{"formula": "Ta2ZrC3", "sg": "Immm", "case": "V_Zr⁰ center, simulation box of 30 atoms", "xc": "DFT (PBE)", "density of states within about 0.4 eV of the Fermi energy [states/eV per atom]": 0.254}
{"formula": "t-ZrO2", "case": "Zr_i⁰ center, oxygen-rich, 48 atoms/cell", "xc": "DFT (PBE)", "remark": "doubtful: it includes the strain energy of another functional's geometry", "defect formation enthalpy ΔHf [eV]": 13.9}
{"formula": "TiSi", "sg": "Cmmm", "xc": "DFT (PBEsol)", "volume [Å3/atom]": 14}
{"formula": "Ga3PAs2", "sg": "Imm2", "xc": "HSE06@PBE", "theoretical band-gap energy [eV]": 1.7}
{"formula": "NbWTe4", "sg": "Cm", "case": "I substituting for Te (site 2 of 4), 1 in 24", "xc": "PBE+D3(BJ)", "cell parameter a [Å]": 13.54, "unit-cell edge length b [Å]": 3.586, "unit-cell edge length c [Å]": 6.201, "doped-site bond distance d_avg, averaged over the 3 nearest neighbours [Å]": 2.768, "lattice volume change on a per-atom basis [%]": 0.287}
{"formula": "Ni2Co", "sg": "P-3m1", "xc": "DFT-LDA", "net magnetization [μB per atom]": 0.9}
{"formula": "AlVLi2O4 (100)", "sg": "Pmmn", "case": "d_slab = 4.0 Å", "xc": "DFT (PBEsol)", "surface energy γ [J/m^2]": 0.7}
{"formula": "AlIn3O6", "sg": "R3", "xc": "DFT (PBE)", "theoretical band-gap energy [eV]": 1.4}
{"formula": "InCu2ScO4", "sg": "P-3m1", "xc": "MACE-MPA-0 (machine-learned potential)", "G_VRH [GPa]": 36.15, "Young's modulus (Voigt–Reuss–Hill average) [GPa]": 98.79, "c11 [GPa]": 175.5, "c12 [GPa]": 71.14, "c13 [GPa]": 86.01, "c33 [GPa]": 316.1}
{"formula": "TaN", "case": "(10-10) film, about 8 Å thick, with Hf for the outermost Ta", "xc": "DFT (PBEsol)", "workfunction [eV]": 3.9}
{"formula": "w-BN", "case": "V_B⁰ center, simulation box of 36 atoms", "xc": "DFT (PBEsol)", "average outward displacement of the defect's nearest neighbors [Å]": 0.147, "largest displacement of a host atom [Å]": 0.148}
{"formula": "tetragonal WBaO4", "xc": "DFT (PBE)", "formation energy per atom [eV atom⁻¹]": -2.7, "lab value": "formation enthalpy = -407 kcal/mol (298 K)"}